Computed values

compound, space group, method, surface energy per unit area [J/m2]
(11-1) monoclinic N6Sr5Ti2 surface, C2/c, r²SCAN, 0.80